Simulation summary

H-passivated Si(111) (one H per top Si) after 5.2 per nm² of H-to-Cl exchange, one impact of a neutral 25 eV Ar atom, perpendicular incidence, path 1.16 Å from Cl lying 2.0 Å above the top and 1.16 Å from Si lying 0.1 Å below the top, slab temperature 0 K by r²SCAN (remark: not checked against measurements; one trajectory, not a mean) -> E(relaxed slab) + E(departed species at rest) − E(initial slab) − E(free projectile) 4.10 eV
reconstructed β-Si3N4(0001) surface, free of adsorbates, one impact of a neutral 5 eV Cl atom, perpendicular incidence, aimed at a spot 0.1 Å from the uppermost Si, trajectory missing an Si 0.6 Å below the top by 0.10 Å and an N at the top by 1.66 Å, substrate temperature 0 K by r2SCAN+rVV10 on r2SCAN geometries (remark: not checked against measurements; one trajectory, not a mean) -> post-impact energy change, relaxed slab holding the Cl plus departed species at rest, referenced to the pristine slab plus free projectile -1.46 eV